According to r²SCAN, La2Al3Ge4 (space group No. 64) has an interband imaginary permittivity ε″ at 3 eV of 21 and an interband imaginary permittivity ε″ at 5 eV of 8.4.

According to r²SCAN, CaSc2Au4In (space group No. 166) has an interband imaginary permittivity ε″ at 0.5 eV of 82, an interband imaginary permittivity ε″ at 0.75 eV of 79, an interband imaginary permittivity ε″ at 1 eV of 51, an interband imaginary permittivity ε″ at 1.25 eV of 31, an interband imaginary permittivity ε″ at 1.5 eV of 20 and an interband imaginary permittivity ε″ at 2 eV of 15.